[PBE+D3(BJ)] ordered NbSSe0.5Te0.5 (P3m1), P3m1 ordering, 27% unlike pairs: relative energy taking the P3m1 atomic ordering with 23% unlike-species pairs as zero = -3.918 meV per atom